compound, symmetry, functional, real part of the relative permittivity at 633 nm, imaginary part of the dielectric function at 633 nm
MgPd15In4 intermetallic, "P4/mmm, No. 123", DFT (r2SCAN), -8.0, 28
Mg5Zn intermetallic, "Cm, No. 8", DFT (r2SCAN), -35, 13